Computed values

Q: What does DFT-r2SCAN give for a V_N–H pair near the SiO2/GaN heterointerface on the polar faces (SiO2/GaN interface 2, nitrogen-polar (000-1) orientation of the GaN, 5.9 Å into the GaN) (remark: one site in one model; shallow levels aren't counted; the passivant doesn't stay bonded at the defect)?
A: The equilibrium charge state with E_F = E_VBM of GaN is 2 e and the stable charge state at the CBM of GaN is 0.00 e.